crystal	case	method	remark	quadrupole coupling C_Q of ¹⁷O [MHz]
InGaZnO4 (amorphous)	O atom (bonded to 2 Ga and 1 Zn; 2.51 Å from the defect) at an O vacancy holding one H (charge -1; as H on metal; the missing O was bonded to 2 Ga and 2 Zn; nearest metals Zn at 2.0 Å, Ga at 2.0 Å, Zn at 2.0 Å, Ga at 2.4 Å and Zn at 3.3 Å)	LAK on r²SCAN geometries	such values missed their lab check; a learned potential made the glass; metals trap two of the electrons, and in HSE06 such forms are almost never as stable as charge +1	2.83